First-principles data

NbAuAl2 (space group P4/mmm) (+1% biaxial strain in the (100) plane) was studied in HSE06 (remark: without LO-TO splitting), where its ω_max(Γ) equals 323 1/cm.
Within PBEsol, Zr2NiPb (space group P21/m) (remark: without LO-TO splitting) is found to have an ω_max(Γ) of 200 1/cm.
Within r²SCAN, HfNbV4 (space group F-43m) (remark: without LO-TO splitting) is found to have an ω_max(Γ) of 295 1/cm.
TaAl (space group Cmcm) was studied in r²SCAN (remark: without LO-TO splitting), where its ω_max(Γ) equals 412 1/cm.